Simulation summary

crystal  system  method  remark  BE(Mo 3d5/2) relative to the Fermi edge with single-line experimental calibration [eV]  Mo 3d5/2 relative binding energy (substrate line set to zero) [eV]
clean Mo(110)  surface Mo atom (bonded to 10 Mo, and to Ga and Cl of the adsorbate; 0.1 Å above the adsorbate-free surface's top heavy atom) beside reacted GaCl3 (split into Ga (on Mo) and 3 × Cl (on Mo)), surface concentration Γ = 0.89 nm⁻²  PBEsol ΔSCF on r²SCAN+rVV10 geometries  its lab check passed, but had no case like this; other products may be lower  227.72  -0.18